First-principles data

Crystal & Space group & Method & Result \\
\hline
BGe2Ru2Sr & P4/mmm & r2SCAN & CIELAB lightness L* 69; redness (a*) 6; b* -2; C* value in CIELAB color space 6 \\
Li3O4Tc & Pmmn & r2SCAN & formation energy relative to the convex hull 0.0 meV atom⁻¹; cohesive energy per atom 4.81 eV per atom; crystal density 3.75 g/cc \\
Cl8MgNa3Tl3 & R-3m & HSE06 & calculated E_gap 3.78 eV \\
Co2NiPt & Pmm2 & r2SCAN & mean atomic volume 12.1 Å³/atom \\